{"compound": "gaseous Zn(OSiH3)", "system": "name: (siloxo)zinc", "method": "ωB97M-V//ωB97X-D3(BJ)", "Zn 4s contribution to the hole orbital after ionisation without geometry relaxation [%]": 69, "O 2p contribution to the hole orbital after ionisation without geometry relaxation [%]": 14, "proportion of the orbital vacated on vertical ionisation lying outside the occupied shells of the free atoms [%]": 11, "root-mean-square radius of the orbital emptied on vertical ionisation [Å]": 1.8}
{"compound": "gaseous Zn(iPr)", "system": "name: isopropylzinc", "method": "ωB97M-V//ωB97X-D3(BJ)", "Zn 4s contribution to the hole orbital after ionisation without geometry relaxation [%]": 44, "C 2p contribution to the hole orbital after ionisation without geometry relaxation [%]": 32, "C 2s contribution to the hole orbital after ionisation without geometry relaxation [%]": 5, "H 1s contribution to the hole orbital after ionisation without geometry relaxation [%]": 5, "proportion of the orbital vacated on vertical ionisation lying outside the occupied shells of the free atoms [%]": 12, "root-mean-square radius of the orbital emptied on vertical ionisation [Å]": 2.1}
{"compound": "gaseous Zn(OH)", "system": "name: hydroxozinc", "method": "ωB97M-V//ωB97X-D3(BJ)", "Zn 4s contribution to the hole orbital after ionisation without geometry relaxation [%]": 68, "O 2p contribution to the hole orbital after ionisation without geometry relaxation [%]": 18, "proportion of the orbital vacated on vertical ionisation lying outside the occupied shells of the free atoms [%]": 11, "root-mean-square radius of the orbital emptied on vertical ionisation [Å]": 1.7}